Mo(110), with half a layer of O in threefold hollows (2×1), then modified (added Cl: 3.6 per nm²), recoil ejection of Cl from the surface, one trajectory with 4.289 eV imparted along the outward normal to the topmost atom, Cl, held to the surface by 3 Cl-Mo bonds, 1.12 nm² surface cell at 0 K | r2SCAN molecular dynamics | local magnetic moment in the atomic spheres of the Cl at 10.69 fs 0.00 μ_B | local magnetic moment in the atomic spheres of the Cl at 23.83 fs 0.00 μ_B | local magnetic moment in the atomic spheres of the Cl at 40.06 fs 0.00 μ_B | local magnetic moment in the atomic spheres of the Cl at 58.06 fs 0.00 μ_B | local magnetic moment in the atomic spheres of the Cl at 82.06 fs 0.35 μ_B